Simulation summary

nickel disilicide (Fm-3m, #225), La diffusing by the vacancy mechanism, on the Si sublattice, in a pair with one Si vacancy
functional: RPBE on r2SCAN geometries
remark: not checked against measurements
solute–vacancy binding enthalpy at 0 K (positive when the pair is bound): 2.69 eV

HCOOH adsorbed on Ir(111) precovered with 2.9 PF3 per nm², 1.03 nm² cell
functional: rev-vdW-DF2
shortest O–Ir bond length between adsorbate and surface: 2.18 Å
maximum O-C bond length within the adsorbate: 1.30 Å
internal C-H bond length of the adsorbate: 1.10 Å
internal O-H bond length of the adsorbate: 1.02 Å

monoclinic hafnium(IV) oxide, N_i–Nb_Hf center, charge +1, spin 1/2, about C1 symmetry, nucleus: Nb with 7 O at 1.98 to 2.29 Å and 1 N at 2.09 Å, part of the defect, 2.09 Å from the atom with the most spin
functional: PBEsol on HSE06 geometries
remark: not checked against measurements; this charge is never the stable one; the sign means little, as η is near 1
⁹³Nb quadrupole coupling constant e²Qq/h: 65.1 MHz

reaction CoCp(CO)2* → CoCp(CO)* + CO* on Co/Si-terminated CoSi(100) precovered with 2.6 N(CH3)2 per nm², simulation cell of 1.56 nm² in the surface plane
functional: RPBE//rev-vdW-DF2
remark: no saddle, as the path falls straight to the products
barrier along the proposed path, relative to the gas-phase reactant: 0.79 eV

monoclinic ZrO2 (P21/c), Ti on Zr's site next to a vacancy of O, charge -1, spin 1/2, on the O site with 3 Zr at a mean 2.09 Å, about C1 symmetry, nucleus: Zr with 6 O at 2.04 to 2.29 Å, 3.85 Å from the atom with the most spin
functional: r2SCAN on HSE06 geometries
remark: hardly checked against measurements for such a metal; the isotropic part lacks core polarization; in a test radical the isotropic part was over 25% off the all-electron value
anisotropic component (A∥ − A_iso)/2 of the ⁹¹Zr hyperfine tensor: 4.42 MHz

Cu(100) with subsurface interstitial H, 1.7 × 10¹⁴ H atoms/cm², most stable position in the 2.15–4.3 Å depth range
functional: BEEF-vdW on rescaled rev-vdW-DF2 geometries
energy change per hydrogen atom absorbed from H2 gas (negative if energy is released): 0.60 eV

H loss from BHN(C(CH3)(NCH3))(CH3)* to give BN(C(CH3)(NCH3))(CH3)* + H* on the Ru(10-11) facet
functional: optB88-vdW//rev-vdW-DF2
remark: the same calculation in rev-vdW-DF2 missed its lab check
forward barrier Ea,fwd, referenced to the adsorbed reactant: 0.11 eV

a single Co adatom at an A step (with a square microfacet) of Os(0001)
functional: transition-state theory on PBEsol with r2SCAN+rVV10's prefactor
remark: the same calculation in r2SCAN+rVV10 missed its lab check on barriers
step-edge diffusion hop rate per path along the lower side of the step at 25 °C: 2.1e-07 s⁻¹
step-edge diffusion hop rate per path along the lower side of the step at 100 °C: 0.0017 s⁻¹
step-edge diffusion hop rate per path along the lower side of the step at 250 °C: 52 s⁻¹
step-edge diffusion hop rate per path along the lower side of the step at 400 °C: 16000 s⁻¹

isolated Mo adatom on monolayer WSe2 under 1.5% biaxial tensile strain
functional: r2SCAN+rVV10
nearest-neighbor Se distance at the saddle point of the minimum-barrier hop: 2.85 Å
vertical distance above the clean surface's outermost atom at the saddle of the minimum-barrier hop: 2.31 Å
atoms-in-molecules (AIM) charge at the saddle point of the minimum-barrier hop: 0.30 e
magnitude of the adatom's Hirshfeld spin moment at the transition state of the lowest-barrier hop: 5.20 μB

quartz (silicon(IV) oxide) (P3221, #154), V_Si–S_O center, charge +1, spin 1/2, about C1 symmetry, nucleus: Si with 4 O at 1.59 to 1.66 Å, 2.91 Å from the atom with the most spin
functional: PBEsol on HSE06 geometries
remark: this charge is never the stable one; the isotropic part lacks core polarization
isotropic ²⁹Si hyperfine parameter A_iso: -11.6 MHz
²⁹Si dipolar hyperfine coupling T (A∥ = a_iso + 2T): -1.09 MHz

monoclinic (P21/c) HfO2 with Sc on 6.25% of the cation sites and compensating vacancies on 1.56% of the O sites, clamped to the polar phase's (111) plane at -3% biaxial strain, in its own lowest orientation, one quasi-random Hf30Sc2O63 cell
functional: HSE06 on r2SCAN+rVV10 geometries
remark: not checked against measurements; the monoclinic phase is strongly distorted
energy referenced to the polar Pca21 film: -47.7 meV per formula unit

amorphous Ga-Zn oxide (Ga:Zn = 1:5), O atom (bonded to 1 Ga and 3 Zn; 2.64 Å from the defect) at an O vacancy (charge +2; the missing O was bonded to 4 Zn; nearest metals Zn at 2.1 Å, Zn at 2.4 Å, Zn at 2.5 Å, Zn at 2.5 Å and Zn at 3.0 Å)
functional: r²SCAN
remark: not checked against measurements; a learned potential made the glass; without the cell's charged background, about 0.2 eV higher per unit of positive charge; with the core hole its sign may differ
O 1s binding energy shift without final-state effects, relative to the O average in the defect-free film: 0.53 eV
O 1s binding energy shift in the initial-state approximation, relative to the same atom without the defect: 0.66 eV